First-principles data

formula, symmetry, functional, result
Au3 Co3 Mn2, #115, MACE-MPA-0 (machine-learned potential), energy of formation 0.08 eV per atom
B4N3As, P-6m2, MACE-MPA-0+D3(BJ) (machine-learned potential), lowest optical phonon at the zone centre (negative if imaginary) -635.6 cm⁻¹